DFT results

hydroxylated (-111) face of monoclinic-phase HfO2 bearing 2.3 terminal and 2.3 bridging OH groups per square nanometer, Cl atom (in ClMoO2; bonded to Mo) of the adsorbed product of the step O-H* + MoO2Cl2 → O-MoO2Cl* + HCl, adsorbed at a surface density of 0.76 × 10¹⁴ per cm² / r2SCAN ΔSCF on r2SCAN+rVV10 geometries (remark: its lab check passed, but had no case like this; the product may have lower forms) / Cl 2p3/2 binding energy (referenced to the vacuum level of the adsorbate-free surface, calibrated to one measured line) 204.40 eV
α-cristobalite SiO2 (101) with silanol number α_OH = 4.9 nm⁻² (single silanols), Cl atom (in C3H8ClOSi; bonded to Si) of the adsorbed product of the step O-Si(nPr)Cl2* + H2O → O-Si(nPr)Cl(OH)* + HCl (earlier: Si(nPr)Cl3 binds at O-H and loses Cl as HCl), adsorbed at a surface density of 0.61 × 10¹⁴ per cm² / r2SCAN ΔSCF on r2SCAN+rVV10 geometries (remark: its lab check passed, but had no case like this; the product may have lower forms) / Cl 2p3/2 binding energy (referenced to the vacuum level of the adsorbate-free surface, calibrated to one measured line) 205.43 eV
(2×2)-O/Ru(0001) (0.25 ML, hcp hollow), Cl atom (bonded to 3 Ru of the surface; one of 2 alike) of reacted GaCl3 (split into ClGa (on Ru) and 2 × Cl (on Ru)), adsorbed at a surface density of 0.99 × 10¹⁴ per cm² / PBEsol ΔSCF on r2SCAN+rVV10 geometries (remark: its lab check passed, but had no case like this; other products may be lower) / Cl 2p3/2 core-level binding energy relative to E_F (calibrated against one experimental peak) 198.76 eV
clean α-Al2O3(0001) surface, Cl atom (bonded to Al of the surface) of reacted SnCl4 (split into Cl3Sn (on Al and O) and Cl (on Al)), adsorbed at a surface density of 0.73 × 10¹⁴ per cm² / r2SCAN ΔSCF on r2SCAN+rVV10 geometries (remark: its lab check passed, but had no case like this; other products may be lower) / Cl 2p3/2 binding energy (referenced to the vacuum level of the adsorbate-free surface, calibrated to one measured line) 202.98 eV
Si(100)-(2×1) slab with one OH at the same end of every dimer in a row and one H at the opposite end, Cl atom (bonded to Al; accepting an H bond from O) of intact adsorbed AlMe2Cl, adsorbed at a surface density of 0.85 × 10¹⁴ per cm² / HSE06 ΔSCF on r2SCAN+rVV10 geometries (remark: its lab check passed, but had no case like this) / Cl 2p3/2 binding energy (referenced to the vacuum level of the adsorbate-free surface, calibrated to one measured line) 203.14 eV
adsorbate-free Ir(111), Cl atom (in Cl3MoO; bonded to Mo, and to Ir of the surface; Cl-Mo 2.51 Å, Cl-surface Ir 2.40 Å) of reacted MoOCl4 (split into Cl3MoO (on Ir) and Cl (on Ir)), adsorbed at a surface density of 0.98 × 10¹⁴ per cm² / r2SCAN ΔSCF on r2SCAN+rVV10 geometries (remark: its lab check passed, but had no case like this; other products may be lower) / Cl 2p3/2 core-level binding energy relative to E_F (calibrated against one experimental peak) 198.18 eV
adsorbate-free Mo(110), Cl atom (bonded to 3 Mo of the surface; one of 2 alike) of reacted TaCl5 (split into Cl3Ta (on Mo) and 2 × Cl (on Mo)), adsorbed at a surface density of 0.89 × 10¹⁴ per cm² / PBEsol ΔSCF on r2SCAN+rVV10 geometries (remark: its lab check passed, but had no case like this; other products may be lower) / Cl 2p3/2 core-level binding energy relative to E_F (calibrated against one experimental peak) 199.51 eV
pristine RuAl (110) facet, Cl atom (bonded to Al and 2 Ru of the surface; one of 2 alike) of reacted SiMe2Cl2 (split into C2H6Si (on Ru) and 2 × Cl (on Al and Ru)), adsorbed at a surface density of 1.00 × 10¹⁴ per cm² / PBEsol ΔSCF on r2SCAN+rVV10 geometries (remark: its lab check passed, but had no case like this; other products may be lower) / Cl 2p3/2 core-level binding energy relative to E_F (calibrated against one experimental peak) 198.95 eV
Si3N4 (amorphous, 4.3 NH2 + 4.3 NH per nm²), Cl atom (bonded to Al; accepting 2 H bonds from N) of intact adsorbed AlMe2Cl, adsorbed at a surface density of 0.86 × 10¹⁴ per cm² / PBEsol ΔSCF on r2SCAN+rVV10 geometries (remark: its lab check passed, but had no case like this; one small patch, and a learned potential made the glass; the surface is metastable, as it has a lower form) / Cl 2p3/2 binding energy (referenced to the vacuum level of the adsorbate-free surface, calibrated to one measured line) 202.76 eV
bare amorphous InGaZnO4, Cl atom (bonded to Si; Cl-Si 2.09 Å; one of 2 alike) of intact adsorbed SiCl4, coverage 0.86 per nm² / HSE06 ΔSCF on r2SCAN+rVV10 geometries (remark: its lab check passed, but had no case like this; one small patch, and a learned potential made the glass; at best metastable, as a reacted form is lower) / Cl 2p3/2 binding energy (referenced to the vacuum level of the adsorbate-free surface, calibrated to one measured line) 205.18 eV